r2SCAN meta-GGA run on zinc-blende indium mononitride finished: lattice parameter a = 5.004 Å, theoretical density = 6.829 g/cm³, average distance from each atom to its closest neighbor = 2.167 Å, avg. distance from In to its 4 NNs = 2.167 Å; vs expt.: a = 4.98 Å (3C, 298 K), density 6.97 g/cm³ (cubic, X-ray)
MACE-MPA-0 (machine-learned potential) run on MgCu4S3Te2 in R3m finished: elastic constant C44 = 7.62 GPa, ν_VRH = 0.402, aggregate compressional wave velocity V_P = 3.870 km/s, isotropic aggregate V_S = 1.565 km/s, θ_D^el = 188.7 K
DFT-LDA run on Cs2PdH4 in P42/mnm, +2.4% uniaxial strain along [001] finished: total energy per atom referenced to zero strain = 0.498 meV/atom, σ_uniaxial (tensile > 0) = 0.312 GPa
WC run on Mg2SrS3 in P-3m1 finished: hole conductivity effective mass (directional harmonic mean) = 0.458 mₑ